formula  symmetry  method  remark  result
Au5 Pd5 Y2  C2/m  r2SCAN  -  shear elastic modulus 40.2 GPa; Young modulus 110 GPa; Poisson's coefficient ν 0.37; calculated density 13.3 g/cm³; bulk modulus 139 GPa; universal anisotropy factor A_U 0.72
Mg1 O9 Rh2 Sr3  P-3m1  r2SCAN  -  density of states at the Fermi energy 0.21 per eV per atom
K2 Pd1 Po2  Immm  r²SCAN+rVV10  -  electron effective mass along b 0.21 m_0; conduction-band effective mass along a 0.23 m_0; effective electron mass in the c direction 8.0 m_0
Y2RhAgGa4  Amm2  r2SCAN  -  average Bader volume of Y 15.5 Å³; average Bader volume of Rh 22.3 Å³; average Bader volume of Ag 21.3 Å³; average Bader volume of Ga 18.5 Å³
Bi2 Pd1 Ti6  P-62m  r2SCAN  -  ρλ product along the least favorable axis 94.2 ×10⁻¹⁶ Ω m²
Y2Sb2O  C2/m  r²SCAN+rVV10  -  elastic stiffness constant C11 78.5 GPa; elastic stiffness constant C12 50.1 GPa; elastic stiffness constant C13 29.2 GPa; elastic stiffness constant C22 129 GPa; elastic stiffness constant C23 49.1 GPa; elastic stiffness constant C33 135 GPa
Ca1 Cl2 Hg1  R-3m  r²SCAN+rVV10  -  ΔH_f -1.99 eV/atom
Au2 Bi3 Pd4  C2/m  r2SCAN  -  bare plasma frequency ω_pl 3.94 eV; rms electron group velocity at E_F 6.46 ×10⁵ m/s; interconnect figure of merit ρλ 21.7 ×10⁻¹⁶ Ω m²; minimum plasma frequency 3.45 eV; highest plasma frequency ω_p in any direction 4.22 eV; resistivity scaling figure of merit ρλ for the best axis 19.5 ×10⁻¹⁶ Ω m²
ZnGaAl6  P4/mmm  r2SCAN  -  width of the hyperbolic frequency range 0.00 eV; interband ε_2 averaged over 800–2500 nm 59
B2 Nb1 Ni2  Cmc2_1  r2SCAN  -  incompressibility 280 GPa
Zr3SbN  Cmcm  r2SCAN  metallic, and in good metals electrons carry most of the heat  electronic contribution to the thermal conductivity at 300 K (Wiedemann–Franz law) 13 W/(m K); Pugh's ratio B/G 2.09; speed of sound (longitudinal) 5.75 km/s; transverse wave speed c_T 3.11 km/s; mean sound velocity v_m 3.47 km/s; θ_Debye 392 K; minimum lattice thermal conductivity κ_min 0.96 W/(m K)
Br5 Cl1 Rb2 Re1  I4mm  r²SCAN+rVV10 shifted to the HSE06 gap  -  refractive index perpendicular to the c axis at 589 nm 2.06; refractive index along the c axis at 589 nm 2.01
Au2 Ga3 Zr2  Cmcm  r2SCAN  -  unscreened Drude ħω_p 2.90 eV; minimum principal-axis bare plasma energy ħω_p,min 2.64 eV; ħω of the lowest plasmon 14.19 eV; solar-weighted absorptance of an optically thick sample 41 %; VLT (10 nm film) 16 %; width of the hyperbolic frequency range 0.00 eV
Hf2 N1 Zr1  Pnna  r2SCAN  -  ε_2^inter(0.5 eV) 54; ε_2^inter(0.75 eV) 43; ε_2^inter(1 eV) 34; ε_2^inter(1.25 eV) 24; ε_2^inter(1.5 eV) 21; ε_2^inter(2 eV) 18
C1 Cl5 Pr3  C2/c  HSE06  4f levels left out  computed band-gap energy 3.14 eV
Mn2 Mo1 Se4  P1  r2SCAN  -  maximum spin moment within an atomic sphere 3.48 μB